Simulation summary

ordered In0.5Ga0.25Al0.25P in Cm, -2.4% biaxial strain in the (100) plane | evGW0@PBEsol | calculated Eg^dir: 1.953 eV
FeB4 in Pnnm | PBEsol+DMFT | highest long-lived on-site d-electron moment in the paramagnetic (PM) phase: 0.169 μ_B | largest unscreened (instantaneous) d-shell local moment: 1.598 μ_B | quasiparticle mass enhancement: 1.177
In3GaAlSb5 in R3m | r²SCAN | a: 4.522 Å | c lattice constant: 55.48 Å | calculated density: 5.324 g/cc | mean nearest-neighbour distance: 2.732 Å
HgPb2Cl4 in C2/m | DD-RSH-CAM | calculated electronic band gap: 3.39 eV
ordered AlSb0.5As0.5 in P4/mmm, +2.4% uniaxial strain along [110] | TM | mean atomic volume: 20.7 A^3/atom
FLi3O4Se in P-43m | HSE | calculated Eg^dir: 6.695 eV
CdGa3Sc2 in P3m1 | GGA-PBEsol | mean atomic volume: 18.2 A^3/atom
Ni3RuSi8 in Pm-3m, +2.4% biaxial strain in the (001) plane | r²SCAN | calculated density: 5.082 g/cc | mean nearest-neighbour distance: 2.360 Å | shortest Ru–X distance (X in the first shell): 2.415 Å | maximum first-shell bond length around ruthenium: 2.415 Å | lattice strain Δd/d0 of the (001) planes: -3.016 %